InGa6ScN8 (P-42m) was studied in PET-MAD-S 1.6 (machine-learned potential), where its E_form equals -0.71 eV atom⁻¹.